Computed values

Crystal & Method & Density [g/cm³] & Energy above competing phases [meV/atom] & Cohesive energy [eV/atom] & States at Fermi level [per eV per atom] \\
\hline
α-caesium chromium triiodide & r²SCAN & 4.70 & 16 & 2.67 & 0.47 \\